{"compound": "AgCuSb", "space_group": "P4/nmm", "method": "PET-OMat-S (machine-learned potential)", "polycrystalline shear modulus in the Voigt-Reuss-Hill approximation [GPa]": 21.85, "Young's modulus E in the Hill approximation [GPa]": 60.23, "elastic constant C11 [GPa]": 110.1, "elastic constant C12 [GPa]": 68.63, "elastic constant C13 [GPa]": 62.87, "elastic constant C33 [GPa]": 136.0}
{"compound": "rhombohedral ordered Na0.5Li0.5MnCl3", "space_group": "#146", "method": "DFT (PBEsol)", "polycrystalline shear modulus in the Voigt-Reuss-Hill approximation [GPa]": 12.98, "Young's modulus E in the Hill approximation [GPa]": 34.36, "max. Γ phonon freq. (computed cell) [cm-1]": 253.5, "maximum site-projected spin moment [Bohr magnetons]": 4.425, "E_MAE (easy axis > 0) [meV per atom]": 0.003, "volumetric magnetocrystalline anisotropy K_mc (positive for easy axis, negative for easy plane) [MJ/m³]": 0.021}